rev-vdW-DF2 run on elementary step N2O* → NO* + N* on Mo(110) precovered with 2.3 cyclopentadienyl groups per nm², 1.75 nm² surface supercell (remark: this method missed its lab check on clean surfaces' barriers; an adsorbed state may be short-lived; it may split as it lands) finished: activation barrier from the adsorbed reactant = 0.45 eV
RPBE//rev-vdW-DF2 run on the reaction Al(Me-amd)Cl2* → Al(Me-amd)Cl* + Cl* on Al/Ru-terminated RuAl(110), Me-amd: N,N'-dimethylacetamidinate finished: activation barrier from the adsorbed reactant = 0.13 eV, energy of the transition state relative to the gas-phase reactant = -0.01 eV
r2SCAN+rVV10//rev-vdW-DF2 run on elementary step IrCl(CO)3* → Ir(CO)3* + Cl* on NH-covered Ir(111) with 5.8 preadsorbed NH per nm², 1.03 nm² surface supercell (remark: the same calculation in rev-vdW-DF2 missed its lab check on clean surfaces' barriers; a bond is so stretched that an adsorbate may be little more than its pieces; the layer rearranges into a higher form than its reference, and a lower one may exist; the saddle has no imaginary mode on a rigid slab) finished: activation barrier from the adsorbed reactant = 0.39 eV
rev-vdW-DF2 run on F atom transfer from adsorbed AlH2F to the Al-terminated Ni2Al3(10-11) surface, leaving AlH2* (remark: this method missed its lab check) finished: activation barrier from the adsorbed reactant = 0.40 eV, energy of the transition state relative to the gas-phase reactant = -1.88 eV
optB88-vdW//rev-vdW-DF2 run on reaction Ru(EtCp)2* → Ru(cyclo[C(CH2CH3)CCHCHCH])(EtCp)* + H* on Ru(10-15) (remark: the same calculation in rev-vdW-DF2 missed its lab check; an adsorbate's ring lies on the surface, and has nearly left its metal; the barrier may be too low, as DFT didn't follow the whole path) finished: activation barrier from the adsorbed reactant = 0.45 eV
optB88-vdW//rev-vdW-DF2 run on reaction Rh(acac)3* → Rh(acac)2* + acac* on Rh(111) precovered with 1.3 acac per nm², 1.57 nm² cell, acac: acetylacetonate (remark: the same calculation in rev-vdW-DF2 missed its lab check on clean surfaces' barriers; DFT didn't follow the whole path; further bonds break past the saddle) finished: activation barrier from the adsorbed reactant = 1.86 eV
rev-vdW-DF2 run on reaction Al(EtCp)(CH3)* → Al(CH3)* + (EtCp)* on Al-terminated NiAl(100) (remark: this method missed its lab check; an adsorbate's ring lies on the surface, and has nearly left its metal) finished: activation barrier from the adsorbed reactant = 0.37 eV
optB88-vdW//rev-vdW-DF2 run on reaction Al(CH3CH(CH2)CH3)2* → Al(CH3CH(CH2)CH3)* + CH3CH(CH2)CH3* on Al/Cu-terminated η2-CuAl(001) (axes b < c < a) (remark: the same calculation in rev-vdW-DF2 missed its lab check) finished: activation barrier from the adsorbed reactant = 0.24 eV
r2SCAN+rVV10//rev-vdW-DF2 run on chlorine transfer from adsorbed SiCl2N(C(CH3)(NCH3))(CH3) to the Co/Si-terminated CoSi2(110) surface leaving adsorbed SiClN(C(CH3)(NCH3))(CH3) (remark: the same calculation in rev-vdW-DF2 missed its lab check) finished: activation barrier from the adsorbed reactant = 0.47 eV
rev-vdW-DF2 run on elementary step SiH3Cl* → SiH2Cl* + H* on the Si termination of tetragonal MoSi2(112) at 16.9 nm⁻² F precoverage, 1.24 nm² surface supercell (remark: this method missed its lab check on clean surfaces' barriers; the surface itself rearranges; the layer has a lower arrangement that the search missed; the layer rearranges into a higher form than its reference, and a lower one may exist; may include a further rebuilding of the surface) finished: activation barrier from the adsorbed reactant = 1.84 eV
rev-vdW-DF2 run on reaction Cu(cyclo[CCH2CH2CHCHCH2CH2CH])(hfac)* → Cu(hfac)* + cyclo[CCH2CH2CHCHCH2CH2CH]* on Al/Cu-terminated θ-CuAl2(101), hfac: hexafluoroacetylacetonate (remark: this method missed its lab check; the saddle has no imaginary mode on a rigid slab; the barrier may be too low, as DFT didn't follow the whole path) finished: activation barrier from the adsorbed reactant = 0.28 eV
optB88-vdW//rev-vdW-DF2 run on I elimination from SiI3N(C(CH3)(NCH(CH3)2))(CH(CH3)2)* on Ni/Si-terminated NiSi(010), lattice axes ordered b < a < c, yielding SiI2N(C(CH3)(NCH(CH3)2))(CH(CH3)2)* + I* (remark: the same calculation in rev-vdW-DF2 missed its lab check; the surface itself rearranges; a lower, chelated state may have been missed) finished: activation barrier from the adsorbed reactant = 0.30 eV
optB88-vdW//rev-vdW-DF2 run on elementary step CH3CHCH2* → CH3CHCH* + H* on D0₂₃-type ZrAl3(110) with Al termination (remark: the same calculation in rev-vdW-DF2 missed its lab check) finished: activation barrier from the adsorbed reactant = 1.29 eV, energy of the transition state relative to the gas-phase reactant = 0.29 eV
RPBE//rev-vdW-DF2 run on reaction HfH(cyclo[CCHCHCHCH])(NH)* → HfH(NH)* + cyclo[CCHCHCHCH]* on Hf/N-terminated HfN(100) (remark: a much lower path may exist) finished: activation barrier from the adsorbed reactant = 2.54 eV
optB88-vdW//rev-vdW-DF2 run on SiH3N(CH3)2* splitting into N(CH3)2* and SiH3* on the (111) facet of C54-TiSi2, Si-terminated, with 8.8 Si per nm² preadsorbed, 1.36 nm² surface supercell (remark: the same calculation in rev-vdW-DF2 missed its lab check on clean surfaces' barriers) finished: activation barrier from the adsorbed reactant = 0.62 eV, reverse activation barrier from the separately adsorbed products = 0.83 eV, energy of the transition state relative to the gas-phase reactant = -0.28 eV